First-principles data

Task: estimate the PBEsol result for an Ag_Ni^× center (next to 1 Ag, 7 Co, 3 Cu and 1 Ni) in Cu2AgNi2Co7 [Cm, #8] (36-atom cell).
Answer: mean density of states in a window of roughly ±0.4 eV centred on EF 1.155 states/eV per atom, spin polarization near the Fermi level -69.61 %, M_tot per cell 37.22 Bohr magnetons and maximum local spin moment 1.691 Bohr magnetons